{"formula": "monoclinic HfO2", "case": "Sr_Hf–Li_i pair, charge 0, spin 1/2, about C1 symmetry, nucleus: Sr with 7 O at 2.27 to 2.52 Å, part of the defect, 4.43 Å from the atom with the most spin", "xc": "DD-PBE0 on HSE06 geometries", "remark": "this charge is never the stable one; the isotropic part lacks core polarization", "isotropic ⁸⁷Sr hyperfine coupling constant [MHz]": -9.16, "⁸⁷Sr anisotropic hyperfine coupling b (A∥ = a + 2b) [MHz]": -2.92}